1. ordered PtNiGa1.5Al1.5 in Pm, -1.5% biaxial strain in the (001) plane: RPBE N(E) within ~0.2 eV of EF 0.234 states/eV per atom, elastic strain energy 5.446 meV atom⁻¹, average in-plane stress (tensile positive) -3.849 GPa
2. gallium arsenide (GaAs) in P63/mmc: PBEsol N(E) within ~0.2 eV of EF 0.416 states/eV per atom, energy relative to zinc blende 275.7 meV atom⁻¹